Calculated properties

Formula & Case & Theory & Remark & Static sublimation energy without vibrational contributions [kJ/mol] & Estimated sublimation enthalpy ΔH$_{sub}$ at 298 K (static ΔE$_{sub}$ − 2RT) [kJ/mol] \\
\hline
solid Er(iPr-guan)3 & 2 formula units per primitive cell of the P$\bar{1}$ molecular crystal & r²SCAN+rVV10//rev-vdW-DF2 & the same calculation in rev-vdW-DF2 missed its lab check on differences between like compounds & 159.3 & 154.3 \\